DFT results

monoclinic SnGe₇S₂Se₆ (Pm), (001)-plane biaxial strain: +0.8% by PBE0@PBE -> theoretical band gap 1.8 eV
trigonal Se (selenium) (P3₁21), external pressure of 4 GPa by DFT-PBEsol -> enthalpy relative to the P3221 phase 0.000 meV per atom
rhombohedral CuCrAsCl (R3m) by PET-OMat-S (machine-learned potential) -> formation enthalpy -0.1 eV per atom
tetragonal barium strontium hafnium oxide BaSrHf₂O₆ (P4/mmm), (110)-plane biaxial strain: +1.6% by MS2 (remark: doubtful) -> hole conductivity effective mass (directional harmonic mean) 1.221 m0